Computed values

Formula	Symmetry	Method	Remark	Result
GaV2O6	Cm	HSE06	-	formation enthalpy -2.29 eV atom⁻¹
orthorhombic Mo2 O5 Zn1	Immm	r2SCAN	-	volume 9.7 A^3/atom
Cs2AgNbSe4	Fddd	HSEsol	-	calculated band-gap energy 2.25 eV
orthorhombic B6 S1	Pbcm	HSE06	-	calculated band-gap energy 3.77 eV
tetragonal Mg1 Ni3 Pd4(113) surface	P4/mmm	PBEsol	-	work function 4.72 eV
trigonal Hf1 La1 O1	P-3	r2SCAN	-	formation enthalpy -1.95 eV atom⁻¹
Mn2Au2O5	P-1	r2SCAN+U	the magnetic order is undecided	largest atom-resolved magnetic moment 3.39 Bohr magnetons; μ0M 0.66 T; modulus of the electron spin polarization P(EF) 1 %; ferromagnetic stabilization energy relative to the lowest competing magnetic order 0.0 meV per magnetic atom
CuSiO3	Amm2	r2SCAN+U+rVV10	-	shear modulus of elasticity 42 GPa; Young's modulus 109 GPa